DFT results

compound & case & theory & remark & ⁹¹Zr quadrupole coupling constant C$_Q$ [MHz] & atomic spin population (Voronoi partitioning) [electrons] \\
\hline
monoclinic zirconium(IV) oxide & complex of O-site N and Zr-site Al, charge +1, spin 1/2, on the O site with 3 Zr at a mean 2.09 Å, about C1 symmetry, nucleus: Zr with 7 O at 2.01 to 2.37 Å, 2.97 Å from the atom with the most spin & DD-PBE0 on HSE06 geometries & this charge is never the stable one & -39.0 & 0.005 \\